Crystal  Space group  Theory  Computed minimum direct band gap [eV]  experiment
LiNbO3-type TiZnO₃  R3c, no. 161  PBEsol0  5.319  TiZnO3 (R-3): band gap 3.1 eV